ordered Cs0.5K0.5Br(11-20) (R-3m), 5.0 Å thick film; PBE+D3(BJ) (remark: doubtful: it includes the strain energy of another functional's geometry); surface energy σ: 0.24 J m-2
ThCd2 (P6/mmm); DFT (r2SCAN); E_form: -0.22 eV/atom
Cd3HgTe4 (P-43m); DFT-PBE; ρ_calc: 5.977 g cm⁻³; avg. NN distance r_NN: 2.868 Å; lattice parameter a: 6.628 Å; average distance between Hg and its 4 nearest neighbours: 2.880 Å; average distance between Cd and its 4 nearest neighbours: 2.867 Å
NaAg3I4 (P-43m); DFT-PBE; ρ_calc: 4.617 g cm⁻³; avg. NN distance r_NN: 2.901 Å; lattice parameter a: 6.748 Å; average distance between Ag and its 4 nearest neighbours: 2.878 Å; average distance between Na and its 4 nearest neighbours: 3.063 Å